DFT results

MgGeAs2 (Pna21) was studied in DFT-PBE, where its bulk modulus equals 52 GPa.
monoclinic Co2Ir (C2/c) ((001)-plane biaxial strain: -1.5%) was studied in DFT-PBE (remark: doubtful), where its electronic DOS in a window of about ±0.2 eV centered on the Fermi energy equals 1.401 states/eV per atom and its strain energy per atom equals 8.742 meV atom⁻¹.
monoclinic Co2Pt2GeSi3 (Pm) was studied in DFT-PBE, where its formation enthalpy equals -0.56 eV/atom.
Within DFT-PBEsol, rhombohedral magnesium silicon nitride (MgSiN2) (R-3m) is found to have an atomic volume of 8.5 Å3/atom.
Within PET-MAD-S 1.6 (machine-learned potential), triclinic HfGeZr2O8 (P1) (uniaxial [100] strain of +0.75%) is found to have an atomic volume of 11.3 Å3/atom.
Within DFT (LDA), hexagonal SnReSe4 (P-6m2) is found to have an electronic DOS in a window of about ±0.2 eV centered on the Fermi energy of 0.563 states/eV per atom.
monoclinic ZrO2 (P21/c) was studied in DFT (LDA), where its minimum distance from Zr to its nearest neighbors equals 2.046 angstrom and its longest Zr–neighbour distance in the first coordination sphere equals 2.223 angstrom.
wurtzite gallium monophosphide (-1.5% biaxial strain parallel to (0001), zero out-of-plane strain) was studied in AM05, where its electron band mass equals 0.33 m₀. In the lab, unstrained GaP (zincblende, F-43m) shows an electron mass of 0.34 m_e.
Within PBE+D3(BJ), Al2B2N2AsP (P-6m2) (+3.6% shear strain between [11-20] and [0001]) is found to have a softest optical mode frequency at q = 0 (negative if unstable) of -101.5 cm^-1.
tetragonal SnIn2La (P4/mmm) was studied in TPSS, where its calculated band gap equals 0.00 eV.
Within MACE-MPA-0+D3(BJ) (machine-learned potential), ScGaO3 (Pm-3m) is found to have a softest optical mode frequency at q = 0 (negative if unstable) of -321.5 cm^-1.
Within DFT-PBEsol, orthorhombic ordered Mg0.75Cd0.25F2 (Cmmm) (uniaxial [100] strain of +3%) is found to have a calculated minimum vertical band gap of 5.066 eV.
cubic TiAlSnLaO6 (F-43m) was studied in DFT-PBE, where its atomic volume equals 11.6 Å3/atom.
Within PET-MAD-S 1.6 (machine-learned potential), hexagonal tantalum(III) nitride (TaN) (P63mc) is found to have a bulk modulus of 272 GPa. When TaN (phase not stated) is measured, the bulk modulus is 288 GPa.
Within DFT-PBE, a two-dimensional structure of GaTeCl is found to have a unit-cell parameter a of 4.168 angstrom, a length of lattice vector b of 5.941 angstrom, a mean nearest-neighbor separation of 2.352 angstrom and a thickness excluding van der Waals radii of 5.329 angstrom.
rhombohedral GaIn6Sb7 (R3m) was studied in revPBE (remark: doubtful), where its electronic DOS in a window of about ±0.4 eV centered on the Fermi energy equals 0.041 states/eV per atom.
trigonal Bi2Mg2Sr (P-3m1) (lattice fixed to that of CaMg2Bi2) was studied in DFT-r2SCAN, where its G_Hill equals 28.98 GPa, its modulus of elasticity (Hill average) equals 72.38 GPa, its elastic modulus C11 equals 88.00 GPa, its elastic modulus C12 equals 30.05 GPa and its elastic modulus C13 equals 29.63 GPa.
Al2SeS (P-6m2) was studied in PBE+D3(BJ), where its direction-averaged hole mass m_h (harmonic mean) equals 0.514 m₀, its G_Hill equals 19.76 GPa, its modulus of elasticity (Hill average) equals 49.35 GPa, its elastic modulus C11 equals 102.0 GPa and its elastic modulus C12 equals 27.10 GPa.
Within DFT-PBE, trigonal GaCaLiAs2 (P3m1) is found to have an atomic volume of 22.0 Å3/atom.
monoclinic Pb7GeO8 (Cm) was studied in rev-vdW-DF2, where its atomic volume equals 18.6 Å3/atom.
Co2ZrSi2 (I4/mmm) was studied in PET-OMAD-S (machine-learned potential), where its atomic volume equals 13.1 Å3/atom.
Within DFT-PBE, LiNi6AsP3 (P-6m2) is found to have a formation enthalpy of -0.47 eV/atom.
Within DFT-PBEsol, rhombohedral Sc3AlO6 (R3) is found to have a calculated band gap of 4.31 eV.
Within DFT (LDA), trigonal CuPt2Co5 (P3m1) ((0001)-plane biaxial strain: +1.5%) is found to have an electronic DOS in a window of about ±0.2 eV centered on the Fermi energy of 0.939 states/eV per atom, a spin polarization near E_F of -59.30 % and a largest on-site spin moment of 1.831 μB.